Computed values

formula & symmetry & case & lab value & theory & remark & result \\
\hline
CrInF6 & R-3 & - & - & DFT (PBEsol) & - & lowest Γ-point phonon frequency excluding acoustic modes (imaginary reported as negative) 127.6 cm^-1 \\
SrCoCdGa2 & P4/mmm & - & - & TM & - & V/N 20.8 Å³/atom \\
ZnCu$_{2}$Pb$_{2}$O$_{2}$S$_{2}$ & I4/mmm & - & - & MACE-MPA-0 (machine-learned potential) & - & lowest Γ-point phonon frequency excluding acoustic modes (imaginary reported as negative) -61.75 cm^-1 \\
trimanganese carbide (Mn$_{3}$C) & Pnma & - & formation enthalpy -15.07 kJ/mol & SCAN & doubtful: it includes the strain energy of another functional's geometry & formation energy from the elements 0.17 eV per atom \\
Be$_{4}$HgS$_{5}$ & I$\bar{4}$ & - & - & DFT (PBEsol) & - & V/N 15.9 Å³/atom \\
Pd$_{3}$PtGe$_{2}$Si$_{2}$ & P4mm & - & - & DFT-LDA & - & average DOS within approximately ±0.2 eV of the Fermi level 0.280 states/eV per atom \\
ordered Mo$_{1.5}$W$_{1.5}$Si & R32 & -1% (0001) biaxial strain & - & HSEsol+SOC & - & calculated bandgap 0.00 eV \\
HfCoF$_{6}$ & R$\bar{3}$ & - & - & PET-OMat-S (machine-learned potential) & - & single-crystal elastic constant C44 49.09 GPa; Poisson's ratio (Voigt–Reuss–Hill average) 0.160; speed of sound (longitudinal, polycrystalline) 4.098 km s⁻¹; transverse acoustic velocity v$_{T}$ in polycrystalline form 2.606 km s⁻¹; Θ$_{D}$ (elastic) 335.0 K \\